{"compound": "Sn 4-atom cluster on α-cristobalite SiO₂(101) with 4.9 F per square nanometre", "system": "lowest form found, unreacted with the surface", "method": "r²SCAN+rVV10", "remark": "this method missed its lab check; the flat form isn't level", "binding energy per atom against isolated adatoms (positive if bound) [eV]": 2.09, "energy to detach one atom as an isolated adatom [eV]": 3.23, "binding energy per atom against free atoms (positive if bound) [eV]": 2.38, "energy to split into adsorbed clusters of 2 and 2 atoms [eV]": 3.84}
{"compound": "a 5-atom Au cluster on Si(111), with one CH3 on each top Si atom", "system": "lowest form found, unreacted with the surface", "method": "r²SCAN+rVV10", "remark": "this method missed its lab check; may include a change of the surface itself; a larger cell may hold a lower, longer shape", "binding energy per atom against isolated adatoms (positive if bound) [eV]": 1.66, "energy to detach one atom as an isolated adatom [eV]": 2.00}
{"compound": "Pt_3 on TiN(111):O, with O in all sites of the next N layer", "system": "lowest form found, unreacted with the surface", "method": "r²SCAN+rVV10", "remark": "this method missed its lab check; a much lower form may have been missed; rests on an intact structure that is metastable against reacting with the surface; an idealized termination", "binding energy per atom against isolated adatoms (positive if bound) [eV]": 1.59, "energy to detach one atom as an isolated adatom [eV]": 3.14, "energy per atom relative to the bulk metal [eV]": 2.73, "binding energy per atom against free atoms (positive if bound) [eV]": 3.38}